DFT results

DFT-PBEsol gives a copper dopant on a zinc site (site 2 of 2) in MgZn3Te4 (space group Amm2, no. 38) (1 in 12) a substitutional energy of 1.2 eV. GLLB-SC gives InAl3P2As2 (space group Cm) a computed bandgap of 2.6 eV. DFT (r2SCAN) predicts that a neutral indium monovacancy (site 1 of 4) in In4Ga3PAs6 (space group P1, no. 1) (28-atom cell, from the pure elements) has a ΔEf of 4.1 eV. hybrid DFT (HSE06) gives the (110) surface of BaMgH4 (space group Cmcm) (3.9 Å film) an ionization potential (IP) of 5.2 eV.